Computed values

With r2SCAN, we obtain for S4 Ti3 (C2/m) a formation energy per atom of -1.63 eV per atom.
With r2SCAN+rVV10, we obtain for N1 Na1 Sn1 (P6$_{3}$mc) a formation energy per atom of -0.21 eV per atom.
Calculations on Ba4 Ga6 O13 (I$\bar{4}$3m) with r2SCAN yield a formation energy per atom of -2.44 eV per atom.
Calculations on KGaS2 (I-42d) with r2SCAN+rVV10 yield a formation energy per atom of -1.20 eV per atom.
Calculations on Ge1 Sr4 Te2 (I$\bar{4}$2d) with r2SCAN yield a formation energy per atom of -1.40 eV per atom.
With r2SCAN+rVV10, we obtain for Ca1 Si8 Te24 Y7 (P312) a formation energy per atom of -0.87 eV per atom.
With r2SCAN, we obtain for C2 Hf3 P2 (P$\bar{3}$m1) a formation energy per atom of -0.91 eV per atom.
Calculations on Ga3SbCl6 (P21) with r2SCAN+rVV10 yield a formation energy per atom of -1.09 eV per atom.
With r2SCAN+rVV10, we obtain for Cu2 Ni1 Ta1 Te4 (Fmm2) a formation energy per atom of -0.17 eV per atom.
Calculations on Ge1 Mg6 Te8 (P$\bar{4}$2m) with r2SCAN+rVV10 yield a formation energy per atom of -0.80 eV per atom.
With r2SCAN+rVV10, we obtain for Cl3 Hf1 I3 Mg1 (R3) a formation energy per atom of -1.62 eV per atom.
Calculations on O30 S19 Se1 Zr25 (I4) with HSE06 yield a formation energy per atom of -2.84 eV per atom.
With r2SCAN, we obtain for Ca2 Li6 O6 Pb1 (R$\bar{3}$) a formation energy per atom of -2.14 eV per atom.
With r2SCAN, we obtain for O32 Ti17 (I$\bar{4}$m2) a formation energy per atom of -3.27 eV per atom.
With r2SCAN, we obtain for In1 O3 Ta1 (C2/m) a formation energy per atom of -2.42 eV per atom.
With r2SCAN+rVV10, we obtain for In4HfSe2S6 (R3m) a formation energy per atom of -0.95 eV per atom.
Calculations on H1 Ir1 O2 (R$\bar{3}$m) with r2SCAN yield a formation energy per atom of -0.77 eV per atom.
Calculations on Ba1 Hf3 S18 Sb3 Sc1 Ta2 (P321) with r2SCAN yield a formation energy per atom of -1.29 eV per atom.
With r2SCAN, we obtain for Al4 La1 Nb2 (I4/mmm) a formation energy per atom of -0.40 eV per atom.
With r2SCAN+rVV10, we obtain for Ba2Ca2Sn3O10 (Cmce) a formation energy per atom of -2.61 eV per atom.
Calculations on Na1 Ni2 Pb1 Te2 (P6$_{3}$/mmc) with r2SCAN yield a formation energy per atom of -0.37 eV per atom.
In the lab, TiO2 (phase not stated) shows a formation enthalpy of -939.7 kJ/mol (298.15 K). Calculations on TiO2 (I4/mmm) with r2SCAN+U yield a formation energy per atom of -3.22 eV per atom.
Calculations on Ge2 Sb1 Te1 Ti2 (P4/nmm) with r2SCAN yield a formation energy per atom of -0.53 eV per atom.
With r2SCAN+rVV10, we obtain for Ag1 K3 Se8 Sn3 (P4/nbm) a formation energy per atom of -0.79 eV per atom.